First-principles data

When a lanthanum–hydrogen defect pair (La_Ca–H_i) in cubic calcium fluoride is calculated with PBE0 (remark: the host may rearrange around La_Ca–H_i(-1)), the E_b (La_Ca (q = 0) + H_i (q = -1) ⇌ (La_Ca-H_i) (q = -1), isolated defects minus complex) is 0.70 eV.

When a missing iodine atom in FeOCl-type titanium nitride iodide (μ_i fixed by the host's decomposition phases) is calculated with r2SCAN+rVV10 with HSE06 band edges, the E_form at the VBM (q = +1) is 0.26 eV and the E_form at the VBM (q = 0) is 0.80 eV.

We ran r2SCAN with HSE06 band edges on a chlorine dopant on an oxygen site in STO in Imma (at (x, y, z) = (0.25, 0.51, 0.25), Wyckoff 8g) (remark: By its imaginary polar vibration the perfect crystal would distort at 0 K, and these numbers are for the undistorted form) and found that its E(+1/0) - E_VBM is 3.38 eV and its E_CBM - E(+1/0) is 0.00 eV.

We ran r2SCAN with HSE06 band edges on a molybdenum dopant on a niobium site in Ba4Nb2O9 in P63/m (remark: further charges may be stable; Its formation energy is below zero at every Fermi level, so either the crystal takes up this defect in bulk, or a competing phase that would limit it isn't listed) and found that its zero-phonon transition energy for hole capture by the q = 0 defect is 3.47 eV, its reorganization energy for hole capture by the q = 0 defect is 0.93 eV, its ⟨ħω⟩ (h⁺ capture, initial q = 0) is 72 meV, its lower-bound estimate of the Huang–Rhys parameter S for hole trapping in charge state 0 is 12.8, its classical hole capture barrier from the configuration coordinate diagram (initial charge 0) is 1.75 eV and its emission maximum assuming radiative hole capture by a center of charge 0 is 2.55 eV.

When an Al2Ti5N3(0001) slab in R-3m (top layer Ti, then N and Ti) is calculated with r²SCAN, the WF is 4.81 eV.

When a neutral missing aluminum atom in Pu4Fe3Al16 in P4/mmm (4j site at (0.28, 0.28, 0), Al-rich conditions) is calculated with r²SCAN (remark: ends as Fe on Al's site beside a vacancy of Fe), the formation energy is 1.59 eV.

When a CaIr2Si2(101) slab in I4/mmm (top layer Si, then Ir) is calculated with r²SCAN, the WF is 4.70 eV.

When a Heusler Ru2MnSi(110) slab (top layer Ru2MnSi, then Ru2MnSi) is calculated with r²SCAN, the surface energy is 2.39 J m-2.

We ran r2SCAN+rVV10 on a CsScCl3(11-20) slab in P63/mmc (top layer half a layer of Cl, then CsScCl) and found that its average surface stress (f_xx + f_yy)/2 (positive in tension) is -0.1 N/m.

When a MnNi4Ga3(10-11) slab in R-3m (top layer half a layer of Ga, then Ni, Ga, Ni and Mn) is calculated with r²SCAN, the average surface stress (f_xx + f_yy)/2 (positive in tension) is 2.3 N/m.

We ran HSE on interstitial N in Ca(SCN)2 in C2/c and found that its E(+1/0) - E_VBM is 1.43 eV, its E_CBM - E(+1/0) is 3.16 eV, its E(0/−1) - E_VBM is 2.34 eV, its E_CBM - E(0/−1) is 2.26 eV, its E(−1/−2) - E_VBM is 2.68 eV and its E_CBM - E(−1/−2) is 1.91 eV.

When a SrFeF5(001) slab in P21/c (top layer F, then F and F) is calculated with r2SCAN+U, the surface energy is 0.48 J m-2.

We ran r2SCAN+rVV10 on a Nb2PdSe6(10-1) slab in C2/m (top layer Se, then Se and Nb) and found that its outward shift δz of outer Se atoms with respect to mid-slab is -0.02 Å.

When the (001) surface of Ni3Mo2O8(TeO3) in C2/m (ending in 2 O over O, from the bulk band edges) is calculated with HSE, the E_vac − E_VBM is 8.46 eV.

When P on Se's site next to Re on W's site in 2H-WSe2 in P63/mmc is calculated with HSE, the total magnetic moment in charge state 0 is 0 μB.

When the (100) surface of LaPdSn in Pnma (ending in La over Sn) is calculated with r²SCAN, the average surface stress (f_xx + f_yy)/2 (positive in tension) is 0.9 N/m.